DFT results

- Hf3NbFe2 in #123: r2SCAN mean Bader basin volume (Hf) 15.1 Å³, mean Bader basin volume (Nb) 22.2 Å³, mean Bader basin volume (Fe) 17.5 Å³
- C15H14BrNO4 in #1: r2SCAN+rVV10 quadrupole coupling size (Br) 540 MHz, highest NQR line (Br) 270 MHz
- K3SnGe2Br9 in #164, 119Sn Mössbauer parameters: r2SCAN+rVV10 isomer shift against CaSnO3 or SnO2 (Sn) 3.94 mm/s, quadrupole splitting (Sn) 0.11 mm/s, field gradient Vzz (Sn) -1.30 ×10²¹ V/m², field gradient's asymmetry (Sn) 0.00
- Zr4RhIr2 in #166: r2SCAN states at the Fermi level 0.71 per eV per atom
- Y12Rh6In in #204: r2SCAN mean Bader charge (Y) 1.32 e, mean Bader charge (Rh) -2.02 e, mean Bader charge (In) -2.44 e
- Au3In2Sb2 in #12: r2SCAN width of hyperbolic range 0.00 eV, mean interband ε2 from 800 to 2500 nm 45
- RhPTe in #198: r2SCAN elastic constant (C11) 307 GPa, elastic constant (C12) 58.4 GPa, elastic constant (C44) 78.1 GPa
- RaThAs2 in #166: HSE06 theoretical band gap 0.72 eV
- MgHf2Al3 in #194: r2SCAN reflectance (450 nm) 54 %, reflectance (550 nm) 56 %, reflectance (633 nm) 57 %, reflectance (650 nm) 57 %
- CaYCo4 in #216: r2SCAN magnetisation 0.62 T, spin polarisation at Fermi level -81 %
- NdAuSb in P63/mmc, 121Sb Mössbauer spectrum: r2SCAN isomer shift against InSb (Sb) 1.29 mm/s, quadrupole coupling (Sb) 4.79 mm/s, field gradient Vzz (Sb) -10.9 ×10²¹ V/m², field gradient's asymmetry (Sb) 0.00
- FeCo4 in I4/m: r2SCAN interband ε2 (0.5 eV) 68, interband ε2 (0.75 eV) 27, interband ε2 (1 eV) 16, interband ε2 (1.25 eV) 8.3, interband ε2 (1.5 eV) 8.2, interband ε2 (2 eV) 12
- Sc2IBr2 in #12: r2SCAN+rVV10 formation energy -1.46 eV per atom
- FeCuSb6 in C2/m: r2SCAN net magnetic moment 0.07 μB per atom
- Y3ScC2 in #12: r2SCAN+rVV10 formation energy -0.45 eV per atom
- La2SnO2Se3 in #62: r2SCAN electrons per atom (filled shells, Sn 5p) 1.6, band centre from the valence band top (filled shells, Sn 5p) -3.27 eV, electrons per atom (filled shells, O 2p) 4.7, band centre from the valence band top (filled shells, O 2p) -2.32 eV, electrons per atom (filled shells, Se 4p) 4.5, band centre from the valence band top (filled shells, Se 4p) -1.81 eV